Relaxed structures from a DFT study of S on C's site next to interstitial F in SiC (P63mc)

They can include metastable forms and reference structures, such as a clean host or a free molecule. Learned potentials proposed many of the starting structures, and made any amorphous part.

A periodic cell (C199FSSi200, charge -1), relaxed in HSE06:
401
Lattice="15.3642 0 0 -7.6821 13.3058 0 0 0 20.1129" pbc="T T T"
Si 6.146 0 -0.002
Si 9.219 0 -0.002
Si 6.147 5.324 -0.002
Si 9.218 5.324 -0.002
Si -4.61 7.984 -0.001
Si 4.611 7.984 -0.001
Si 7.682 7.984 0
Si -6.146 10.643 -0.002
Si -3.074 10.644 -0.001
Si 0 10.645 -0.001
Si 3.074 10.644 -0.001
Si 6.146 10.643 -0.002
C 6.146 0 1.882
C 9.218 0 1.882
C 1.539 2.661 1.876
C 4.614 2.663 1.875
C 7.682 2.663 1.882
C 10.75 2.663 1.875
C 13.825 2.661 1.876
C 0 5.327 1.869
C 3.077 5.325 1.875
C 6.147 5.324 1.883
C 9.217 5.324 1.883
C 12.287 5.325 1.875
C -4.611 7.984 1.884
C -1.538 7.985 1.879
C 1.538 7.985 1.879
C 4.611 7.984 1.884
C 7.682 7.984 1.885
C -6.146 10.643 1.882
C -3.073 10.644 1.883
C 0 10.645 1.883
C 3.073 10.644 1.883
C 6.146 10.643 1.882
C -4.607 13.302 1.874
C 4.607 13.302 1.874
C 7.682 13.303 1.878
Si 0 1.772 2.503
Si 3.081 1.769 2.495
Si 6.147 1.774 2.51
Si 9.217 1.774 2.51
Si 12.283 1.769 2.495
Si -1.538 4.442 2.494
Si 1.538 4.442 2.494
Si 4.611 4.435 2.508
Si 7.682 4.436 2.513
Si 10.754 4.435 2.508
Si -3.074 7.098 2.511
Si 0 7.101 2.504
Si 3.074 7.098 2.511
Si 6.146 7.097 2.515
Si 9.219 7.097 2.515
Si -4.609 9.757 2.514
Si -1.537 9.758 2.512
Si 1.537 9.758 2.512
Si 4.609 9.757 2.514
Si 7.682 9.758 2.515
Si -6.142 12.417 2.507
Si -3.072 12.418 2.512
Si 0 12.42 2.511
Si 3.072 12.418 2.512
Si 6.143 12.417 2.507
C 0 1.774 4.391
C 3.092 1.764 4.375
C 6.15 1.773 4.4
C 9.215 1.773 4.4
C 12.273 1.764 4.375
C -1.539 4.447 4.375
C 1.539 4.447 4.375
C 4.612 4.434 4.399
C 7.682 4.435 4.404
C 10.752 4.434 4.399
C -3.074 7.099 4.4
C 0 7.106 4.391
C 3.074 7.099 4.4
C 6.145 7.097 4.406
C 9.219 7.097 4.406
C -4.608 9.757 4.404
C -1.536 9.759 4.401
C 1.536 9.759 4.401
C 4.608 9.757 4.404
C 7.682 9.758 4.406
C -6.139 12.415 4.393
C -3.07 12.416 4.401
C 0 12.421 4.399
C 3.07 12.416 4.401
C 6.139 12.415 4.393
Si 1.566 2.665 4.967
Si 4.615 2.658 5.02
Si 7.682 2.66 5.025
Si 10.749 2.658 5.02
Si 13.799 2.665 4.967
Si -3.076 5.325 5.017
Si 0 5.335 4.997
Si 3.076 5.325 5.017
Si 6.146 5.323 5.027
Si 9.219 5.323 5.027
Si -4.607 7.985 5.031
Si -1.536 7.987 5.026
Si 1.536 7.987 5.026
Si 4.607 7.985 5.031
Si 7.682 7.984 5.03
Si -6.143 10.644 5.028
Si -3.071 10.644 5.029
Si 0 10.648 5.022
Si 3.071 10.644 5.029
Si 6.143 10.644 5.028
Si -4.606 13.303 5.025
Si -1.535 13.304 5.026
Si 1.535 13.304 5.026
Si 4.606 13.303 5.025
Si 7.682 13.292 5.011
C 1.622 2.69 6.815
C 13.742 2.69 6.815
C 6.148 -0.001 6.911
C 9.216 -0.001 6.911
C 4.627 2.657 6.908
C 7.682 2.66 6.91
C 10.737 2.657 6.908
C 0 5.328 6.882
C 3.084 5.332 6.901
C 6.147 5.323 6.913
C 9.217 5.323 6.913
C 12.281 5.332 6.901
C -4.606 7.985 6.915
C -1.533 7.985 6.907
C 1.534 7.985 6.907
C 4.606 7.985 6.915
C 7.682 7.983 6.915
C -6.138 10.634 6.913
C -3.069 10.642 6.912
C 3.069 10.642 6.912
C 6.138 10.634 6.913
C 0 10.65 6.901
C 7.682 13.244 6.869
C -4.605 13.303 6.909
C 4.605 13.303 6.909
Si 0 3.507 7.33
Si 1.524 0.897 7.536
Si 4.61 0.881 7.541
Si 7.682 0.885 7.542
Si 10.754 0.881 7.541
Si 13.841 0.897 7.536
Si 6.153 3.548 7.54
Si 9.212 3.548 7.54
Si 3.099 3.559 7.512
Si 12.265 3.559 7.512
Si -1.542 6.21 7.536
Si 1.542 6.21 7.536
Si 4.611 6.215 7.543
Si 7.682 6.21 7.543
Si 10.754 6.215 7.543
Si 0 8.881 7.541
Si 6.141 8.867 7.545
Si 9.223 8.867 7.545
Si -4.604 11.532 7.543
Si -1.534 11.531 7.542
Si 1.534 11.531 7.542
Si 4.604 11.532 7.543
Si 7.682 11.513 7.529
Si -3.066 8.871 7.557
Si 3.066 8.871 7.557
F 0 1.862 8.221
C 4.626 0.882 9.438
C 7.682 0.888 9.435
C 10.739 0.882 9.438
C 3.108 3.545 9.425
C 12.256 3.545 9.425
C 6.157 3.551 9.433
C 9.208 3.551 9.433
C -1.6 6.238 9.409
C 1.6 6.238 9.409
C 4.616 6.209 9.435
C 7.682 6.21 9.434
C 10.749 6.209 9.435
C -3.064 8.876 9.445
C 0 8.915 9.416
C 3.064 8.876 9.445
C 6.144 8.866 9.436
C 9.221 8.866 9.436
C -4.597 11.513 9.437
C -1.537 11.537 9.435
C 1.537 11.537 9.435
C 4.597 11.513 9.437
C 7.682 11.521 9.43
C 1.609 0.82 9.473
C 13.755 0.82 9.473
S 0 3.752 9.561
Si 1.741 2.539 10.147
Si 13.624 2.539 10.147
Si 4.64 2.654 10.058
Si 7.682 2.66 10.057
Si 10.725 2.654 10.058
Si 3.08 5.33 10.057
Si 6.148 5.327 10.057
Si 9.217 5.327 10.057
Si 12.285 5.33 10.057
Si -4.597 7.987 10.056
Si -1.49 7.988 10.095
Si 1.49 7.988 10.095
Si 4.597 7.987 10.056
Si 7.682 7.983 10.055
Si -6.141 10.639 10.054
Si -3.065 10.634 10.059
Si 3.065 10.634 10.059
Si 6.142 10.639 10.054
Si 0 10.656 10.055
Si -4.559 13.263 10.085
Si -1.528 13.301 10.06
Si 1.528 13.301 10.06
Si 4.56 13.263 10.085
Si 7.682 13.285 10.07
Si 0 5.927 10.301
C 6.15 0.001 11.949
C 9.215 0.001 11.949
C 4.617 2.66 11.947
C 7.682 2.662 11.944
C 10.747 2.66 11.947
C -3.071 5.324 11.946
C 3.071 5.324 11.946
C 6.146 5.321 11.943
C 9.218 5.321 11.943
C 4.615 7.983 11.944
C 7.682 7.983 11.942
C 10.75 7.983 11.944
C -6.144 10.643 11.944
C 0 10.647 11.949
C 6.144 10.643 11.944
C -3.073 10.653 11.948
C 3.073 10.653 11.948
C 1.562 2.647 11.981
C 13.802 2.647 11.981
C 0 5.312 12.045
C -1.573 8.017 11.977
C 1.573 8.017 11.977
C -4.591 13.294 11.968
C 4.591 13.294 11.968
C 7.682 13.299 11.954
Si 0 7.139 12.521
Si 0 1.768 12.579
Si 3.1 1.757 12.599
Si 6.151 1.772 12.576
Si 9.213 1.772 12.576
Si 12.264 1.757 12.599
Si -1.537 4.438 12.592
Si 1.537 4.438 12.592
Si 4.61 4.437 12.572
Si 7.682 4.436 12.571
Si 10.755 4.437 12.572
Si -3.076 7.111 12.58
Si 3.076 7.111 12.58
Si 6.146 7.098 12.567
Si 9.218 7.098 12.567
Si -4.602 9.756 12.57
Si -1.546 9.766 12.586
Si 1.547 9.766 12.586
Si 4.602 9.756 12.57
Si 7.682 9.757 12.569
Si -6.139 12.412 12.578
Si -3.062 12.413 12.585
Si 0 12.417 12.575
Si 3.062 12.413 12.585
Si 6.14 12.412 12.578
C 0 1.775 14.467
C 3.08 1.77 14.481
C 6.147 1.774 14.468
C 9.217 1.774 14.468
C 12.284 1.77 14.481
C -1.544 4.434 14.479
C 1.544 4.434 14.479
C 4.611 4.434 14.465
C 7.682 4.436 14.464
C 10.753 4.434 14.465
C -3.075 7.095 14.472
C 0 7.114 14.461
C 3.075 7.095 14.472
C 6.146 7.097 14.462
C 9.218 7.097 14.462
C -4.607 9.758 14.465
C -1.535 9.767 14.477
C 1.535 9.767 14.477
C 4.607 9.758 14.465
C 7.682 9.758 14.463
C -6.144 12.418 14.469
C -3.068 12.417 14.475
C 0 12.422 14.469
C 3.068 12.417 14.475
C 6.144 12.418 14.469
Si 6.148 0 15.089
Si 9.216 0 15.089
Si -1.539 2.663 15.09
Si 1.539 2.663 15.09
Si 4.614 2.663 15.09
Si 7.682 2.662 15.085
Si 10.75 2.663 15.09
Si 0 5.339 15.073
Si 3.076 5.324 15.09
Si 6.146 5.324 15.082
Si 9.218 5.324 15.082
Si 12.288 5.324 15.09
Si -4.608 7.983 15.084
Si -1.53 7.986 15.082
Si 1.53 7.986 15.082
Si 4.608 7.983 15.084
Si 7.682 7.983 15.081
Si -6.144 10.642 15.084
Si -3.07 10.644 15.09
Si 0 10.648 15.092
Si 3.07 10.644 15.09
Si 6.144 10.642 15.084
Si -7.682 13.304 15.086
Si -4.605 13.301 15.092
Si 4.605 13.301 15.092
C 0 0 16.971
C 6.147 0.001 16.975
C 9.218 0.001 16.975
C -1.537 2.66 16.973
C 1.537 2.66 16.973
C 4.611 2.662 16.974
C 7.682 2.662 16.971
C 10.753 2.662 16.974
C 0 5.325 16.968
C 3.076 5.323 16.975
C 6.147 5.324 16.969
C 9.218 5.324 16.969
C 12.289 5.323 16.976
C -4.611 7.985 16.971
C -1.538 7.986 16.973
C 1.538 7.986 16.973
C 4.611 7.985 16.971
C 7.682 7.984 16.969
C -6.146 10.644 16.971
C -3.074 10.645 16.976
C 0 10.647 16.978
C 3.074 10.645 16.976
C 6.146 10.644 16.971
C -4.609 13.304 16.976
C 4.609 13.304 16.976
Si 1.536 0.887 17.599
Si 4.61 0.887 17.6
Si 7.682 0.888 17.601
Si 10.754 0.887 17.6
Si 13.828 0.887 17.599
Si 3.074 3.55 17.599
Si 12.291 3.55 17.599
Si 0 3.552 17.595
Si 6.147 3.551 17.599
Si 9.217 3.551 17.599
Si -1.536 6.212 17.595
Si 1.536 6.212 17.595
Si 4.611 6.211 17.599
Si 7.682 6.211 17.597
Si 10.754 6.211 17.599
Si -3.073 8.87 17.6
Si 0 8.871 17.599
Si 3.073 8.87 17.6
Si 6.146 8.87 17.598
Si 9.218 8.87 17.598
Si -4.609 11.53 17.601
Si -1.537 11.532 17.602
Si 1.537 11.532 17.602
Si 4.61 11.53 17.601
Si 7.682 11.531 17.598
C 1.536 0.886 19.488
C 4.61 0.888 19.489
C 7.682 0.888 19.492
C 10.754 0.888 19.489
C 13.828 0.886 19.488
C 0 3.549 19.486
C 3.074 3.549 19.488
C 12.29 3.549 19.488
C 6.147 3.551 19.489
C 9.217 3.551 19.489
C -1.538 6.211 19.486
C 1.538 6.211 19.486
C 4.612 6.211 19.489
C 7.682 6.211 19.489
C 10.752 6.211 19.489
C -3.075 8.871 19.491
C 0 8.871 19.491
C 3.075 8.871 19.491
C 6.147 8.87 19.49
C 9.218 8.87 19.49
C -4.61 11.53 19.49
C -1.537 11.532 19.493
C 1.537 11.532 19.493
C 4.61 11.53 19.49
C 7.682 11.531 19.489
Si 0 -0.001 20.109
Si -1.536 2.661 20.106
Si 1.537 2.661 20.106
Si 4.611 2.663 20.107
Si 7.682 2.663 20.111
Si 10.753 2.663 20.107
Si -3.075 5.325 20.105
Si 0 5.325 20.102
Si 3.075 5.325 20.105
Si -1.537 7.984 20.108
Si 1.537 7.984 20.108
Si -4.609 13.304 20.106
Si 4.609 13.304 20.106

A periodic cell (C199FSSi200, charge +1), relaxed in DD-r2SCAN (15.1% exact exchange):
401
Lattice="15.3472 0 0 -7.6736 13.2911 0 0 0 20.0951" pbc="T T T"
Si 6.139 0.001 -0.001
Si 7.673 2.66 -0.001
Si 6.139 5.317 -0.001
Si 9.207 5.317 -0.002
Si -4.605 7.974 -0.002
Si -1.535 7.975 -0.001
Si 1.535 7.975 -0.001
Si 4.605 7.973 -0.001
Si 7.673 7.973 -0.002
Si -3.07 10.633 -0.001
Si -0.001 10.633 0
C 3.075 0 1.87
C 6.14 0.001 1.881
C 9.206 0.001 1.879
C -1.536 2.661 1.873
C 1.538 2.66 1.875
C 4.606 2.66 1.879
C 7.673 2.66 1.882
C 10.738 2.661 1.874
C 0.003 5.321 1.87
C 3.072 5.318 1.879
C 6.139 5.317 1.883
C 9.207 5.317 1.882
C 12.274 5.32 1.874
C -4.605 7.974 1.881
C -1.535 7.976 1.881
C 1.536 7.976 1.881
C 4.605 7.974 1.882
C 7.673 7.974 1.882
C -3.069 10.633 1.881
C 0 10.633 1.882
C 3.069 10.631 1.879
C 6.138 10.628 1.874
C 9.209 10.628 1.874
C -7.672 13.289 1.873
C 4.6 13.289 1.869
Si 0.003 1.774 2.495
Si 3.073 1.771 2.501
Si 6.139 1.773 2.509
Si 9.206 1.773 2.506
Si 12.272 1.772 2.488
Si -1.534 4.442 2.488
Si 1.535 4.435 2.501
Si 4.604 4.431 2.509
Si 7.673 4.431 2.51
Si 10.743 4.432 2.506
Si -3.07 7.091 2.506
Si 0.001 7.091 2.506
Si 3.07 7.089 2.509
Si 6.139 7.088 2.51
Si 9.208 7.089 2.509
Si -4.603 9.746 2.506
Si -1.535 9.747 2.509
Si 1.534 9.746 2.508
Si 4.604 9.745 2.506
Si 7.674 9.746 2.506
Si -6.128 12.4 2.488
Si -3.068 12.405 2.506
Si -0.001 12.405 2.508
Si 3.065 12.403 2.498
Si 6.135 12.4 2.488
C 0.001 1.773 4.383
C 3.077 1.769 4.386
C 6.141 1.772 4.399
C 9.206 1.772 4.399
C 12.266 1.77 4.371
C 1.535 4.439 4.386
C 4.604 4.431 4.401
C 7.674 4.431 4.401
C 10.744 4.431 4.399
C -1.535 4.455 4.367
C -3.07 7.094 4.396
C 0.001 7.093 4.396
C 3.07 7.091 4.399
C 6.139 7.089 4.401
C 9.209 7.089 4.401
C -4.6 9.744 4.396
C -1.534 9.748 4.399
C 1.534 9.747 4.399
C 4.602 9.745 4.399
C 7.674 9.747 4.399
C -6.118 12.393 4.367
C -3.065 12.404 4.396
C -0.001 12.405 4.399
C 3.06 12.4 4.387
C 6.131 12.397 4.371
Si -1.551 2.688 4.947
Si -7.656 13.263 4.947
Si 3.075 0 5.014
Si 6.139 -0.001 5.018
Si 9.204 -0.001 5.014
Si 1.549 2.667 4.999
Si 4.606 2.657 5.018
Si 7.672 2.659 5.019
Si 10.739 2.657 5.011
Si -3.069 5.325 5.01
Si 0.002 5.322 5.014
Si 3.069 5.319 5.018
Si 6.138 5.316 5.02
Si 9.208 5.317 5.019
Si -4.603 7.976 5.017
Si -1.533 7.977 5.018
Si 1.534 7.976 5.018
Si 4.603 7.973 5.019
Si 7.674 7.974 5.019
Si -6.131 10.629 5.01
Si -3.067 10.633 5.018
Si -0.001 10.633 5.018
Si 3.066 10.63 5.014
Si 6.136 10.63 5.011
Si 4.592 13.285 4.976
C 13.748 2.723 6.798
C 7.697 13.203 6.798
C 1.59 2.691 6.859
C 4.617 2.657 6.905
C 7.674 2.658 6.906
C 10.73 2.657 6.909
C -3.074 5.334 6.901
C 0 5.323 6.9
C 3.075 5.329 6.905
C 6.14 5.317 6.906
C 9.208 5.317 6.906
C -4.602 7.976 6.903
C -1.534 7.978 6.904
C 1.534 7.978 6.904
C 4.604 7.975 6.906
C 7.674 7.974 6.906
C -6.126 10.621 6.901
C -3.066 10.632 6.904
C 0 10.633 6.905
C 3.067 10.634 6.904
C 6.132 10.623 6.909
C -4.599 13.288 6.9
C -1.532 13.289 6.904
C 1.534 13.289 6.904
C 4.6 13.289 6.873
Si 13.856 0.912 7.256
Si 1.526 0.894 7.519
Si 4.605 0.884 7.529
Si 7.67 0.886 7.529
Si 10.738 0.884 7.518
Si 0.002 3.533 7.519
Si 6.142 3.545 7.532
Si 9.2 3.546 7.532
Si 3.087 3.555 7.516
Si 12.258 3.565 7.497
Si -1.529 6.208 7.529
Si 1.533 6.205 7.529
Si 4.605 6.205 7.532
Si 7.672 6.202 7.532
Si 10.74 6.21 7.528
Si -3.067 8.862 7.532
Si 0 8.862 7.532
Si 3.068 8.858 7.529
Si 6.136 8.853 7.532
Si 9.213 8.855 7.528
Si -4.597 11.522 7.529
Si -1.534 11.519 7.532
Si 1.53 11.517 7.53
Si 4.599 11.517 7.518
Si 7.682 11.492 7.497
F -0.065 1.735 8.205
C 4.625 0.887 9.426
C 7.66 0.889 9.424
C 10.695 0.882 9.43
C 3.077 3.549 9.419
C 6.141 3.547 9.425
C 9.206 3.545 9.426
C 12.259 3.575 9.416
C -1.538 6.22 9.429
C 1.545 6.221 9.426
C 4.607 6.203 9.425
C 7.672 6.202 9.424
C 10.734 6.212 9.422
C 3.065 8.848 9.424
C 9.211 8.848 9.422
C -3.07 8.861 9.426
C 0 8.862 9.426
C 6.138 8.859 9.426
C -4.591 11.508 9.429
C -1.534 11.518 9.426
C 1.527 11.515 9.427
C 4.576 11.48 9.43
C 7.69 11.488 9.416
S 13.712 0.829 9.493
C 1.629 0.854 9.465
C 0.02 3.643 9.465
Si 4.609 2.66 10.045
Si 7.668 2.661 10.048
Si 3.073 5.32 10.045
Si 6.138 5.317 10.046
Si 9.204 5.32 10.047
Si -3.084 5.358 10.047
Si -4.602 7.976 10.048
Si -1.537 7.986 10.05
Si 1.533 7.978 10.049
Si 4.604 7.969 10.048
Si 7.674 7.97 10.047
Si -6.111 10.6 10.047
Si -3.061 10.626 10.05
Si -1.533 13.289 10.049
Si 1.557 2.671 10.065
Si 10.729 2.666 10.056
Si -1.533 2.935 10.147
Si 0.015 5.386 10.075
Si -0.008 10.628 10.05
Si 3.037 10.591 10.053
Si 6.139 10.617 10.056
Si -7.434 13.155 10.146
Si -4.537 13.27 10.075
Si 1.482 13.284 10.052
Si 4.324 13.13 10.185
C 1.541 2.662 11.943
C 4.605 2.658 11.931
C 7.672 2.658 11.932
C 10.739 2.659 11.934
C -3.071 5.323 11.934
C 3.07 5.318 11.931
C 6.138 5.317 11.93
C 9.207 5.317 11.93
C -4.604 7.975 11.932
C -1.535 7.978 11.936
C 1.534 7.976 11.935
C 4.603 7.974 11.932
C 7.673 7.974 11.93
C -6.135 10.629 11.934
C -3.067 10.631 11.936
C -0.002 10.632 11.936
C 3.061 10.627 11.939
C 6.137 10.629 11.934
C -1.534 13.29 11.935
C 1.525 13.287 11.939
C -1.539 2.678 11.968
C 0.001 5.337 11.956
C -7.659 13.278 11.968
C -4.586 13.282 11.956
C 4.567 13.27 11.996
Si 0.016 1.782 12.575
Si 3.08 1.77 12.571
Si 6.138 1.771 12.564
Si 9.199 1.771 12.568
Si 12.257 1.78 12.582
Si 1.538 4.441 12.571
Si 4.604 4.431 12.561
Si 7.671 4.431 12.562
Si 10.739 4.437 12.566
Si -1.535 4.467 12.599
Si -3.07 7.097 12.567
Si 0 7.103 12.579
Si 3.068 7.089 12.564
Si 6.138 7.087 12.562
Si 9.208 7.089 12.562
Si -4.598 9.742 12.567
Si -1.536 9.747 12.568
Si 1.526 9.741 12.571
Si 4.598 9.739 12.568
Si 7.677 9.74 12.566
Si -6.108 12.388 12.599
Si -3.057 12.398 12.579
Si -0.01 12.401 12.571
Si 3.029 12.382 12.615
Si 6.135 12.384 12.582
C 4.604 4.43 14.45
C 7.673 4.43 14.45
C 6.138 7.089 14.45
C 9.208 7.089 14.45
C -0.001 1.772 14.454
C 3.071 1.771 14.456
C 6.138 1.771 14.452
C 9.207 1.771 14.454
C 12.276 1.772 14.458
C -1.536 4.438 14.47
C 1.534 4.432 14.456
C 10.743 4.431 14.452
C -3.07 7.09 14.454
C -0.001 7.094 14.462
C 3.068 7.089 14.452
C -4.603 9.746 14.454
C -1.535 9.747 14.455
C 1.532 9.746 14.457
C 4.602 9.747 14.454
C 7.674 9.747 14.452
C -6.134 12.401 14.47
C -3.065 12.402 14.462
C -0.003 12.404 14.457
C 3.057 12.398 14.48
C 6.137 12.404 14.458
Si 0.001 -0.001 15.081
Si 3.077 0 15.083
Si 6.139 0.001 15.08
Si 9.198 0.001 15.088
Si -1.535 2.66 15.081
Si 1.538 2.661 15.078
Si 4.606 2.66 15.075
Si 7.671 2.659 15.075
Si 10.738 2.661 15.078
Si 0.004 5.323 15.083
Si 3.071 5.318 15.075
Si 6.138 5.316 15.072
Si 9.206 5.317 15.073
Si 12.273 5.322 15.082
Si -4.605 7.974 15.076
Si -1.536 7.977 15.08
Si 1.535 7.975 15.08
Si 4.603 7.972 15.075
Si 7.673 7.972 15.073
Si -3.068 10.631 15.08
Si -0.002 10.632 15.08
Si 3.065 10.624 15.088
Si 6.138 10.628 15.078
Si 9.21 10.626 15.082
Si 4.6 13.289 15.083
C 0 0 16.957
C 3.071 0 16.96
C 6.139 0.001 16.959
C 9.204 0.001 16.963
C 12.276 0 16.958
C -1.535 2.659 16.957
C 1.535 2.659 16.956
C 4.605 2.659 16.956
C 7.673 2.659 16.955
C 10.741 2.659 16.956
C -3.072 5.318 16.959
C 0.001 5.318 16.96
C 3.07 5.317 16.956
C 6.139 5.317 16.954
C 9.207 5.317 16.954
C -4.605 7.975 16.956
C -1.536 7.976 16.959
C 1.535 7.975 16.959
C 4.604 7.974 16.955
C 7.673 7.974 16.954
C -6.139 10.63 16.959
C -3.069 10.632 16.959
C -0.001 10.633 16.959
C 3.068 10.629 16.963
C 6.138 10.632 16.956
Si 1.536 0.887 17.585
Si 4.606 0.888 17.587
Si 7.671 0.888 17.589
Si 10.74 0.887 17.586
Si 13.812 0.886 17.585
Si 0.001 3.546 17.585
Si 3.071 3.545 17.584
Si 6.139 3.546 17.585
Si 9.206 3.546 17.584
Si 12.276 3.546 17.585
Si -1.536 6.204 17.587
Si 1.537 6.204 17.587
Si 4.605 6.202 17.585
Si 7.672 6.202 17.584
Si 10.74 6.204 17.586
Si -3.071 8.86 17.588
Si 0 8.861 17.588
Si 3.07 8.858 17.589
Si 6.139 8.858 17.584
Si 9.207 8.858 17.586
Si -4.603 11.518 17.587
Si -1.535 11.519 17.588
Si 1.533 11.518 17.589
Si 4.603 11.516 17.586
Si 7.674 11.517 17.585
C 1.535 0.887 19.47
C 4.606 0.888 19.472
C 7.672 0.888 19.475
C 10.741 0.887 19.471
C 13.812 0.886 19.47
C 0 3.545 19.47
C 3.071 3.545 19.471
C 6.139 3.546 19.472
C 9.206 3.546 19.471
C 12.276 3.545 19.47
C -1.536 6.204 19.472
C 1.537 6.204 19.472
C 4.605 6.203 19.472
C 7.673 6.202 19.473
C 10.74 6.203 19.471
C -3.071 8.86 19.474
C 0 8.861 19.475
C 3.07 8.859 19.475
C 6.139 8.859 19.471
C 9.207 8.858 19.471
C -4.604 11.518 19.472
C -1.535 11.519 19.475
C 1.534 11.519 19.475
C 4.604 11.517 19.471
C 7.673 11.518 19.47
Si 0.001 0 20.088
Si 3.072 0.001 20.088
Si 9.206 0.001 20.092
Si 12.276 -0.001 20.085
Si -1.535 2.66 20.088
Si 1.536 2.659 20.089
Si 4.605 2.66 20.092
Si 10.74 2.66 20.089
Si 0.002 5.319 20.088
Si 3.071 5.317 20.092
Si 12.275 5.319 20.089
Si 3.069 10.631 20.092
Si 6.139 10.63 20.089
Si 9.208 10.63 20.089
